Computed values

We ran ωB97M-V//r2SCAN+rVV10 with a CCSD(T) cluster correction on the etch step (*CH2)2(*O)SiF + HF(g) → (*CH2)(*O)SiF2 + *CH3 (HF breaking the Si-C back bond; CH2 in place of two of the site's O neighbours) on SiO<sub>2</sub>(101) (α-cristobalite) with a surface hydroxyl density of 4.9 nm⁻² in the form of single silanols (periodic surface cell, 1.63 nm² in area) (remark: r2SCAN+rVV10 missed its lab check on barriers) and found that its E<sub>a</sub> from the adsorbed state is 2.45 eV, its E<sub>TS</sub> − E<sub>separated</sub> reactants is 1.83 eV and its activation energy of the reverse reaction is 2.83 eV.
When the reaction Ru(EtCp)2 → Ru(EtCp)* + EtCp* (Ru(EtCp)2 = bis(ethylcyclopentadienyl)ruthenium) on bare amorphous Al2O3 (1.11 nm² cell) is calculated with r2SCAN+rVV10 (remark: this method missed its lab check on barriers; includes a rearrangement of the surface; one patch of a glass that a learned potential made; the saddle covers only part of the step), the activation barrier relative to the adsorbed state is 2.25 eV.
When the reaction Cl* + H* → HCl(g) (recombinative desorption) at the two atoms of one dimer (Si-Cl and Si-H) on H-terminated Si(001)-(2×1) apart from the reaction site, with one Sn atom in the nearest equivalent top-layer site not bonded to the reaction site (slab model with a 2.36 nm² lateral cell) is calculated with r2SCAN+rVV10 (remark: this method missed its lab check on barriers; no saddle was found), the energy barrier is 3.07 eV.
We ran optB88-vdW//r2SCAN+rVV10 on the reaction Hacac → acac* + H* (by O-H scission; Hacac = acetylacetone (enol)) on OH-terminated a-WO<sub>3</sub> (4.1 OH/nm²) as a model for tungsten native oxide (1.46 nm² of surface per supercell) (remark: r2SCAN+rVV10 missed its lab check on barriers; from a constrained structure, not a true saddle; one patch of a glass that a learned potential made) and found that its activation barrier relative to the adsorbed state is 0.68 eV and its energy of the transition state with respect to the separated reactants is -0.50 eV.
We ran r2SCAN+rVV10 on the reaction Si-H* + SiH2I2 → Si-SiH2I* + HI on Si(100)-(2×1):H with one H per dimer atom (1.18 nm² of surface per supercell) (remark: this method missed its lab check on barriers; other bonds change too; the saddle may be that of another motion) and found that its activation barrier relative to the adsorbed state is 1.58 eV, its energy of the transition state with respect to the separated reactants is 1.21 eV and its largest barrier from a minimum on the path itself is 1.71 eV.
When the reaction O-H* + Hf(NMe2)4 → O-Hf(NMe2)3* + HNMe2 (first ligand exchange) on hydroxylated wurtzite ZnO(0001), OH_br density = 5.6 nm⁻² (br = bridging) (slab model with a 1.08 nm² lateral cell) is calculated with HSE06-D3(BJ)//r2SCAN+rVV10 (remark: r2SCAN+rVV10 missed its lab check on barriers; the polar slab has an unscreened field), the E<sub>a</sub> from the adsorbed state is 0.20 eV, the E<sub>TS</sub> − E(separated reactants) is -2.81 eV, the ΔE‡_rev (adsorbed products) is 0.68 eV and the max(E<sub>j</sub> − E<sub>i</sub>) over all states i and later states j of the reaction path, including the desorbed state is 0.37 eV.
We ran HSE06-D3(BJ)//r2SCAN+rVV10 on the reaction N-H* + Si3H8 → N-SiH(SiH3)2* + H2 on NH<sub>2</sub>/OH/NH-terminated amorphous Si<sub>2</sub>N<sub>2</sub>O (1.7, 3.4 and 3.4 groups/nm², respectively) (1.18 nm² of surface per supercell) (remark: r2SCAN+rVV10 missed its lab check on barriers; its edge-sharing tetrahedra may be unusually reactive; one patch of a glass that a learned potential made; the slab has a lower form) and found that its activation barrier relative to the adsorbed state is 1.66 eV and its energy of the transition state with respect to the separated reactants is 0.93 eV.
When the reaction SiH2Cl* → SiHCl* + H* (decomposition of an adsorbed fragment; the group's H moves to a surface Si atom that is three or more bonds from its site, and its Si atom bonds to a surface Si atom that is two bonds from its site) at the two atoms of one dimer (Si-SiH2Cl and Si-Cl) on otherwise pristine Si(001)-2×1 surface except for one P atom located just underneath the site (slab model with a 2.36 nm² lateral cell) is calculated with HSE06-D3(BJ)//r2SCAN+rVV10 (remark: r2SCAN+rVV10 missed its lab check on barriers; a bare dimer is flat rather than buckled in some state; a spin crossing wasn't calculated; its electronic state is in doubt), the energy barrier is 0.94 eV and the activation energy of the reverse reaction is 1.30 eV.
When the reaction Mo(CO)5* + H2 → Mo(CO)4(H2)* + CO on Mo(CO)6-treated amorphous Ta2O5 (4.7 OH/nm², Mo(CO)5 adsorbed, CO released) (simulation cell cross-section 1.27 nm²) is calculated with rev-vdW-DF2//r2SCAN+rVV10 (remark: not checked against measurements; one patch of a glass that a learned potential made; the adsorbed and transition states count from slightly different forms of the surface; the ligand could probably leave far faster unaided; the reference surface relaxed to a lower form; the saddle may be that of another motion; the slab has a lower form), the activation barrier relative to the adsorbed state is 1.08 eV.
We ran r2SCAN+rVV10 on the reaction HfCp2Cl2 → Hf(C5H5)2Cl* + Cl* (HfCp2Cl2 = dichlorobis(cyclopentadienyl)hafnium) on amorphous HfO2 with 6.7 OH per nm² (1.19 nm² cell) (remark: this method missed its lab check on barriers; a lower path may exist; one patch of a glass that a learned potential made) and found that its activation barrier relative to the adsorbed state is 0.56 eV and its energy of the transition state with respect to the separated reactants is -0.78 eV.
When the reaction Cl* + H* → HCl(g) (recombinative desorption) at an adatom and the nearest rest atom (N-H and Al-Cl) on otherwise H-covered AlN(0001)-2×2 with N adatoms (1.00 nm² cell) is calculated with rev-vdW-DF2//r2SCAN+rVV10 (remark: r2SCAN+rVV10 missed its lab check on barriers; no saddle was found), the energy barrier is 4.66 eV.
When the reaction N-H* + Mo(C6H6)2 → N-Mo(C6H6)(C6H6·H)* on a-Si<sub>3</sub>N<sub>4</sub> with 4.3 NH<sub>2</sub>/nm² and 4.3 NH/nm² (1.16 nm² of surface per supercell) is calculated with ωB97M-V//r2SCAN+rVV10 (remark: r2SCAN+rVV10 missed its lab check on barriers; a lower path may exist; an approximate top, which may be no true saddle; its edge-sharing tetrahedra may be unusually reactive; one patch of a glass that a learned potential made; the slab has a lower form), the activation barrier relative to the adsorbed state is 2.25 eV.
When the reaction SiH3Me → SiH2Me* + H* (SiH3Me = methylsilane) on adsorbate-free Ge(100) with p(2×2) dimer buckling (1.28 nm² of surface per supercell) is calculated with HSE06-D3(BJ)//r2SCAN+rVV10 (remark: r2SCAN+rVV10 missed its lab check on barriers; a lower path may exist), the activation barrier relative to the adsorbed state is 0.71 eV and the energy of the transition state with respect to the separated reactants is 0.08 eV.
We ran RPBE//r2SCAN+rVV10 on the etch step (*Ge)2(*SiH)GeH + HF(g) + H2O(g) → (*Ge)2(*SiH)GeF + H2(g) + H2O(g) (HF replacing H, with H2O as the proton's relay) on Si<sub>0.5</sub>Ge<sub>0.5</sub>(100)-(2×1) surface, each dimer atom capped by one H (periodic surface cell, 1.22 nm² in area) (remark: r2SCAN+rVV10 missed its lab check on barriers; one random arrangement of the alloy) and found that its E<sub>a</sub> from the adsorbed state is 1.24 eV, its E<sub>TS</sub> − E<sub>separated</sub> reactants is 1.28 eV, its barrier for the reverse step, starting from the adsorbed products is 1.58 eV and its largest cumulative energy rise from any state to a later one on the reaction and desorption pathway is 1.28 eV.
When the reaction hexyne → C6H10* (in which its C bonds to the surface's O; hexyne = 3-hexyne) on hydroxylated monoclinic ZrO2(-111), with 4.5 bridging OH per nm² (1.33 nm² cell) is calculated with rev-vdW-DF2//r2SCAN+rVV10 (remark: r2SCAN+rVV10 missed its lab check on barriers), the activation barrier relative to the adsorbed state is 1.23 eV and the energy of the transition state with respect to the separated reactants is 0.56 eV.
We ran RPBE//r2SCAN+rVV10 on the etch step *Cu + *H → CuH(g) (the Cu is an adatom, and takes H from the terrace) on Cu(100) with 1.0×10¹⁴ H/cm² on its terrace (periodic surface cell, 1.01 nm² in area) (remark: not checked against measurements; a higher saddle may lie on the way) and found that its reaction barrier is 0.23 eV, its barrier for the reverse step, starting from the adsorbed products is 0.06 eV and its largest cumulative energy rise from any state to a later one on the reaction and desorption pathway is 2.02 eV.
When the reaction Hf(NMe2)4 → Hf(NMe2)3* + NMe2* (dissociative adsorption) on bare anatase TiO2(101) (1.16 nm² cell) is calculated with RPBE//r2SCAN+rVV10 (remark: r2SCAN+rVV10 missed its lab check on barriers; a higher saddle may lie on the way; a lower path may exist; crowded by its periodic images), the E<sub>a</sub> from the adsorbed state is 0.23 eV, the E<sub>TS</sub> − E(separated reactants) is 0.72 eV, the activation energy of the reverse reaction is 0.10 eV and the energetic span of the reaction path (largest rise from any state to a later one) is 0.72 eV.
We ran PBE0-D3(BJ) on r2SCAN+rVV10 geometries on the reaction Si-N + H2S → Si-SH + H-N of one molecule with one Si-N bond in amorphous SiN:H containing 20 at.% hydrogen (modeled as Si<sub>44</sub>N<sub>62</sub>H<sub>26</sub>) (at one 1.79 Å bond picked for a low transition state, with the attacked Si bonded to 1 H and 3 N, and the leaving N to 1 H and 2 Si at angles of 119° and 126° to the bond) (remark: barely checked against measurements; the glass is a bond-switching model; probably about 0.2 eV too low, to judge by coupled cluster on molecules) and found that its activation energy relative to the molecule's lowest-energy state next to the bond is 0.44 eV.
When the reaction SiH4(g) → SiH3* + H* (dissociative adsorption) at two neighbouring atoms of a step's edge (bare Si and bare Si) on stepped 4H-SiC(000-1) surface with bilayer steps, H-terminated except at the reaction site (slab model with a 2.62 nm² lateral cell) is calculated with ωB97M-V//r2SCAN+rVV10 (remark: r2SCAN+rVV10 missed its lab check on barriers; a barrierless path may exist; a spin crossing wasn't calculated; a structure isn't fully relaxed; its electronic state is in doubt), the E<sub>a</sub> from the adsorbed state is 0.10 eV, the E<sub>TS</sub> − E(separated reactants) is -0.18 eV and the energetic span of the reaction path (largest rise from any state to a later one) is 0.10 eV.
When the reaction O-H* + CoCp(CO)2 → O-Co(CO)2* + CpH (CoCp(CO)2 = dicarbonyl(cyclopentadienyl)cobalt) on Cu2O(100) with 5.6 bridging OH per nm² (a model of copper's native oxide) (1.43 nm² cell) is calculated with HSE06-D3(BJ)//r2SCAN+rVV10 (remark: r2SCAN+rVV10 missed its lab check on barriers; its electronic state is in doubt), the activation barrier relative to the adsorbed state is 1.85 eV and the energy of the transition state with respect to the separated reactants is 1.00 eV.
We ran RPBE//r2SCAN+rVV10 on the ligand transfer F* + AlCl(CH3)2 → CH3* + AlFCl(CH3), which hands CH3 to a top La atom (originally bonded to 9 F) on LaF<sub>3</sub>(0001) facet (periodic surface cell, 1.33 nm² in area) (remark: r2SCAN+rVV10 missed its lab check on barriers; a higher saddle may lie on the way; a lower path may exist) and found that its E<sub>a</sub> from the adsorbed state is 2.29 eV, its E<sub>TS</sub> − E<sub>separated</sub> reactants is 1.63 eV, its reverse barrier height referenced to an intermediate is 0.41 eV and its largest cumulative energy rise from any state to a later one on the reaction and desorption pathway is 2.29 eV.
We ran r2SCAN+rVV10 on the reaction HfCl4 → HfCl3* + Cl* on disordered RuO<sub>2</sub> on Ru(0001) with an OH density of 3.8 nm⁻² (ruthenium native-oxide model) (1.57 nm² of surface per supercell) (remark: this method missed its lab check on barriers; from a constrained structure, not a true saddle; includes a change of the surface's moments; one patch of a glass that a learned potential made) and found that its activation barrier relative to the adsorbed state is 0.27 eV.
When the etch step *IrF3 + *F → IrF4(g) (the Ir is an adatom, and takes F from the terrace) on Ir(111) with 8.8×10¹⁴ F/cm² on its terrace (periodic surface cell, 1.02 nm² in area) is calculated with r2SCAN+rVV10 (remark: not checked against measurements), the reaction barrier is 0.87 eV and the barrier for the reverse step, starting from the adsorbed products is 0.33 eV.
When the reaction In (adatom) + Ge (top layer) → In (top layer) + Ge (adatom) (an adatom's exchange into the top layer) on clean Si(001)-(2×1) surface with Ge as the topmost atomic layer (slab model with a 2.36 nm² lateral cell) is calculated with r2SCAN+rVV10 (remark: not checked against measurements; its electronic state is in doubt), the energy barrier is 1.58 eV and the activation energy of the reverse reaction is 0.48 eV.